First-principles data

Within DFT-r2SCAN, Hf at the coincidence interface of Ru(0001) with β-Si₃N₄(0001) (energetically preferred site, 1.58 nm² of interface per solute atom, 25:3 surface cells matched at 30°, mismatch strain of 2.6% and 2.6% taken up by Si₃N₄) (remark: an idealized interface, with no sites tried inside the Si3N4) is found to have a minimum Hf-N distance from the solute of 2.21 angstrom, a minimum Hf-Ru distance from the solute of 2.61 angstrom, a minimum Hf-Si distance from the solute of 2.74 angstrom, a QTAIM charge of the Hf solute of 2.03 e and a Voronoi polyhedral volume of the Hf solute atom of 14.0 Å3.